Calculated properties

## one adsorbed Ag atom on a (0001)-oriented Ti substrate compressed by 1.5% along both in-plane directions
transition-state theory on r2SCAN+rVV10 with PBEsol's prefactor results
remark: not checked against measurements; only a scale, as the barrier is under 3 kT
single-path hopping rate in the most favorable direction at 25 °C: 5.4e+11 s⁻¹
single-path hopping rate in the most favorable direction at 100 °C: 6.7e+11 s⁻¹
single-path hopping rate in the most favorable direction at 250 °C: 8.4e+11 s⁻¹
single-path hopping rate in the most favorable direction at 400 °C: 9.5e+11 s⁻¹

## amorphous Ga2O3, O atom (bonded to 3 Ga; 3.21 Å from the defect) at an O vacancy (charge +2; the missing O was bonded to 3 Ga; nearest metals Ga at 1.4 Å, Ga at 2.0 Å, Ga at 2.3 Å, Ga at 2.7 Å and Ga at 3.3 Å)
r2SCAN results
remark: such values missed their lab check; a learned potential made the glass
¹⁷O NMR quadrupolar coupling parameter C_Q: 4.77 MHz
quadrupolar asymmetry parameter ηQ: 0.82